First-principles data

We ran DFT-HSE06 on In1 Na1 O2 in R-3m and found that its calculated bandgap is 3.59 eV. In the lab, it shows a band gap of 3.9 eV (powder).